DFT results

[MACE-MPA-0 (machine-learned potential)] LaYNb2O8 in C2: lowest zone-center optical phonon frequency (negative if imaginary) = 111.3 cm⁻¹
[DFT (LDA)] K2TaBiO6 in Amm2 (remark: doubtful: it includes the strain energy of another functional's geometry): formation energy = -2.21 eV/atom